Simulation summary

An O atom (bonded to 2 Ga and 1 Zn; 2.76 Å from the defect) at an O vacancy holding one H (charge +1; as H on metal; the missing O was bonded to 2 Ga and 1 Zn; nearest metals Ga at 1.7 Å, Zn at 2.0 Å, Ga at 2.5 Å, Ga at 2.8 Å and Ga at 3.2 Å) in non-crystalline Ga-Zn oxide of metal composition Ga:Zn = 5:1 was studied in r2SCAN (remark: not checked against measurements; a learned potential made the glass; without the cell's charged background, about 0.2 eV higher per unit of positive charge; with the core hole its sign may differ), where its initial-state contribution to the O 1s binding energy shift from the average over O atoms in the defect-free film equals 0.07 eV and its defect-induced initial-state shift in the O 1s binding energy of the same atom equals 0.23 eV.

Within r2SCAN, an O atom (bonded to 4 In; 3.64 Å from the defect) at an O vacancy holding one H (charge +1; as H on metal; the missing O was bonded to 4 In; nearest metals In at 2.1 Å, In at 2.3 Å, In at 2.3 Å, In at 2.5 Å and In at 3.1 Å) in amorphous mixed oxide of indium, gallium and zinc in the atomic proportions 3:1:1 (remark: not checked against measurements; a learned potential made the glass; without the cell's charged background, about 0.2 eV higher per unit of positive charge; with the core hole its sign may differ) is found to have an initial-state contribution to the O 1s binding energy shift from the average over O atoms in the defect-free film of 0.15 eV and a defect-induced initial-state shift in the O 1s binding energy of the same atom of -0.13 eV.

An O atom (bonded to 2 Ga and 1 Zn; 3.21 Å from the defect) at an O vacancy with one H 3.9 Å away (charge -1; as H on metal; the missing O was bonded to 3 Ga; the metals nearest to the vacant site are Ga at 1.3 Å, Ga at 1.5 Å, Zn at 1.8 Å, Zn at 3.2 Å and Zn at 3.3 Å) in amorphous Ga-Zn oxide (Ga:Zn = 1:1) was studied in r2SCAN (remark: not checked against measurements; a learned potential made the glass; metals trap two of the electrons; without the cell's charged background, about 0.2 eV higher per unit of positive charge; with the core hole its sign may differ), where its initial-state contribution to the O 1s binding energy shift from the average over O atoms in the defect-free film equals 0.00 eV and its defect-induced initial-state shift in the O 1s binding energy of the same atom equals 0.14 eV.

The model's only O atom bonded to five Al in the amorphous Al2O3 in a stack of amorphous Al2O3 film between (111)-oriented platinum electrodes was studied in PBEsol on r²SCAN geometries (remark: atoms' shifts narrowly missed their lab check; one small model of the interface; the shift's zero is unsure by a few tenths of an eV), where its initial-state O 1s binding-energy shift (relative to the mean line 3 to 5.5 Å from the metal in the amorphous Al2O3) equals 0.65 eV.